Calculated properties

W(100) without adsorbates, one impact of a neutral 25 eV He atom, incident along the normal, on a line that passes 0.53 Å from W at the top and 1.73 Å from W 1.5 Å below the top, slab at 0 K, at the moment of the greatest force on the projectile by r2SCAN+rVV10 on r2SCAN geometries (remark: not checked against measurements; one trajectory, not a mean) → potential energy (relative to the slab at rest and the projectile far away) 19.08 eV
NbSi2 in P6222, No. 180, substitutional Ni on the Nb site by PBEsol (remark: not checked against measurements) → formation energy relative to that of Ni's most stable site (extreme Nb-rich limit, where a native defect costs no energy) 3.49 eV, formation energy relative to that of Ni's most stable site (extreme Si-rich limit, where a native defect costs no energy) 0.00 eV, formation energy relative to that of Ni's most stable site (chemical potentials midway between their two extremes) 0.22 eV
amorphous Al2O3 with a surface OH density of 7.2 nm⁻², surface O atom (bonded to 3 Al; accepting an H bond from O; 2.9 Å below the adsorbate-free surface's top heavy atom) beside reacted PCl3 (split into Cl2P (on O) and HCl (with H from the slab, with no bond to the surface)), at a coverage of 0.90/nm² by r2SCAN on r2SCAN+rVV10 geometries (remark: one small patch, and a learned potential made the glass; the surface is metastable, as it has a lower form; other products may be lower) → Bader charge of O (ground state) -1.64 e, Bader charge of O (with the core hole, counting its charge) -0.94 e
V_O at the 180° domain wall parallel to (010) in the polar orthorhombic Pca2₁ phase of HfO2, with the tetragonal pattern kept and the polar layers in register, at -1% biaxial strain across the polar axis, charge +2, defect at (0.25, 0.75, 0.25) of the non-polar parent's cell, 3-fold O site, one defect per 53 Å² of wall by LDA on r2SCAN+rVV10 geometries (remark: not checked against measurements; uncorrected for its images' field, which can attract the wall) → size of its energy difference between the two domains 0.023 eV
GaAs in F-43m, No. 216, one-dimensional strain normal to (111), laterally clamped by RPBE (remark: not checked against measurements; in r2SCAN an instability sets in before the peak) → ideal strength in uniaxial strain (first peak of the true stress) 9.39 GPa, engineering tensile strain at the peak stress 13.8 %
gaseous CoH⁻, quartet, anion of: cobalt monohydride by r2SCAN-D4//ωB97X-D3(BJ) (remark: the doublet is spin-contaminated, so the true gap may differ much; a ground state's spin is unsure) → electronic energy of the doublet relative to the quartet 0.27 eV
3C-SiC, substitutional Mo on the C site by r2SCAN with HSE06 band edges (remark: less sure for a partly filled d or f shell) → transition level above valence band (+2/+1) 1.34 eV, transition level below conduction band (+2/+1) 0.89 eV, transition level above valence band (+1/0) 1.91 eV, transition level below conduction band (+1/0) 0.32 eV
gas-phase reaction As(iBu)Cl2 → AsCl2 + iBu by ωB97M-V//PBE0-D3(BJ) → bond dissociation enthalpy at 298 K 256.7 kJ/mol, Gibbs energy of reaction at 298 K and 1 bar 200 kJ/mol, Gibbs energy of reaction at 500 K and 1 bar 159 kJ/mol, Gibbs energy of reaction at 700 K and 1 bar 119 kJ/mol